First-principles data

Compound	Space group	Method	Remark	Relative total energy (R3m phase taken as zero) [meV per atom]
zinc blende ZnS	-	PET-OMAD-S (machine-learned potential)	-	-0.80
3C-SiC	F-43m	MACE-MPA-0 (machine-learned potential)	-	-0.94
SiGe	P6_3/mmc, No. 194	PET-OMat-S (machine-learned potential)	doubtful: it relaxed to a cell whose proportions differ from the given one's by over 8%	369.4
MgCdTe2	I-42d, No. 122	WC	doubtful: it includes the strain energy of another functional's geometry	1.00
zinc blende SiSn	-	r²SCAN	doubtful: it includes the strain energy of another functional's geometry	-3.06
SrTiO3	P4mm, No. 99	GGA-PBEsol	-	0.09
CaBi2O4	Fd-3m	GGA-PBE	-	32.63
SnGe	P6_3mc, No. 186	r²SCAN	doubtful: it includes the strain energy of another functional's geometry	-61.78
GaSe	Fm-3m, No. 225	r2SCAN+rVV10	doubtful: it includes the strain energy of another functional's geometry	258.8
InTe	P63/mmc	PW91	doubtful: it includes the strain energy of another functional's geometry	48.39
zinc blende SnC	F-43m, No. 216	r²SCAN	-	0.65
BiSb	F-43m, No. 216	PET-OMat-S (machine-learned potential)	-	238.9
BiAs	P6_3mc, No. 186	WC	doubtful: it includes the strain energy of another functional's geometry	163.6
Cd2SeTe	P3m1, No. 156	r2SCAN+rVV10+SOC	-	1.59
inverse spinel MgGa2O4	Imma	GGA-PBE	doubtful: it includes the strain energy of another functional's geometry	-3.38
BN	P-6m2, No. 187	LDA	doubtful: it includes the strain energy of another functional's geometry	0.02
KNbO3	R-3	vdW-DF-C09	doubtful: it includes the strain energy of another functional's geometry	56.56